Computed values

free-standing (110) slab of tetragonal (P42/nmc) HfO<sub>2</sub> with 6 cation layers, indexed on a 3.6 × 3.6 × 5.2 Å cell, with 2 H2O taken up on each face per 26 Å² cell
functional: HSE06 on r2SCAN+rVV10 geometries
remark: the same calculation in r2SCAN+rVV10 missed its lab check; it may have no barrier to the lower form; only metastable
surface energy γ (mean of both faces, relative to the crystal and free H2O at 0 K): -0.14 J/m^2

a free-standing (-111) film of 5 cation layers cut from monoclinic (P21/c) ZrO2, with 1 HCl taken up on each face per 44 Å² cell
functional: LDA on r2SCAN+rVV10 geometries
remark: not checked against measurements
surface energy γ (mean of both faces, relative to the crystal and free HCl at 0 K): 0.50 J/m^2
energy with respect to the bulk monoclinic (P21/c) phase and isolated HCl at 0 K: 138.1 meV per cation
binding energy per adsorbed HCl relative to the pristine film (negative for favorable binding): -2.202 eV

substrate-free Hf<sub>0.5</sub>Zr<sub>0.5</sub>O<sub>2</sub> film 6 cation layers thick, cut parallel to the (010) plane of the monoclinic P21/c crystal, Hf and Zr in alternate planes, with 2 HF taken up on each face per 27 Å² cell
functional: LDA on r2SCAN+rVV10 geometries
remark: not checked against measurements
surface energy γ (mean of both faces, relative to the crystal and free HF at 0 K): -1.11 J/m^2
energy with respect to the bulk monoclinic (P21/c) phase and isolated HF at 0 K: -306.0 meV per cation
binding energy per adsorbed HF relative to the pristine film (negative for favorable binding): -2.284 eV

a free-standing (001) film of 6 cation layers cut from θ (C2/m) Al2O3, indexed on a 11.8 × 2.9 × 5.6 Å cell, 2×1 cell, with 2 HCl taken up on each face per 34 Å² cell
functional: r2SCAN on r2SCAN+rVV10 geometries
remark: not checked against measurements
surface energy γ (mean of both faces, relative to the crystal and free HCl at 0 K): 0.03 J/m^2
excess energy over the bulk corundum-type α phase (space group R-3c) and isolated HCl at 0 K: 60.2 meV per cation
energy of the crystal that it was cut from relative to the bulk α (corundum, R-3c) phase: 54.6 meV per cation
binding energy per adsorbed HCl relative to the pristine film (negative for favorable binding): -2.638 eV